Formula & Case & Method & Remark & W 4f7/2 binding energy (referenced to the Fermi level, calibrated to one measured line) [eV] & ΔE$_B$(W 4f7/2) relative to the substrate line [eV] & Initial-state contribution to the substrate-referenced tungsten 4f7/2 binding-energy shift [eV] & Final-state relaxation term in BE(W 4f7/2) − BE(substrate W 4f7/2) [eV] \\
\hline
clean W(110) & surface W atom (bonded to 10 W, and to Cl of the adsorbate; level with the adsorbate-free surface's top heavy atom; one of 6 alike) beside reacted SOCl2 (split into S (on W), O (on W) and 2 × Cl (on W)), coverage 0.88 per nm² & r²SCAN ΔSCF on r²SCAN+rVV10 geometries & its lab check passed, but had no case like this; other products may be lower & 31.21 & -0.18 & 0.01 & -0.19 \\